DFT results

When the reaction HfCp(NMe2)3 → Hf(C5H5)(NMe2)2* + NMe2* (HfCp(NMe2)3 = (cyclopentadienyl)tris(dimethylamido)hafnium) at a full inhibitor layer of (dimethylamino)trimethylsilane (bound by SiMe3(NMe2) → SiC5H14N* + ½ H2; 1.9 per nm²) on bare ruthenium(0001) (1.57 nm² cell) is calculated with r2SCAN+rVV10 (remark: not checked against measurements; the inhibitors move aside, over an unknown barrier), the reaction energy (from the separated reactants to the adsorbed products) is 0.79 eV.
We ran optB88-vdW//r2SCAN+rVV10 on the reaction Hf(NMe2)4 → C8H23HfN4* + H* (by C-H scission; Hf(NMe2)4 = tetrakis(dimethylamido)hafnium) at a full inhibitor layer of 3-hexyne (bound by hexyne → C6H9* + ½ H2; 3.3 per nm²) on bare Mo(110) (1.54 nm² cell) (remark: not checked against measurements; a product has no bond to the surface, and might desorb) and found that its reaction energy (from the separated reactants to the adsorbed products) is 0.02 eV.